DFT (r2SCAN) gives Cs2PbO2 (P-1, No. 2) a formation energy of -1.38 eV per atom.
DFT (r2SCAN) predicts that AlTa2O6 (Cmmm, No. 65) has a formation energy of -3.06 eV per atom.
DFT (r2SCAN) predicts that defect chalcopyrite zinc aluminum selenide has a formation energy of -0.99 eV per atom.
r2SCAN+rVV10 predicts that CuPdS2 (Pmna, No. 53) has a formation energy of -0.34 eV per atom.